Q: What does GGA-PBEsol give for RbLiSnBr3Cl3 [P1]?
A: The enthalpy of mixing ΔH_mix from the P312 end members RbLiSnCl6 and RbLiSnBr6 is 0.058 meV atom⁻¹.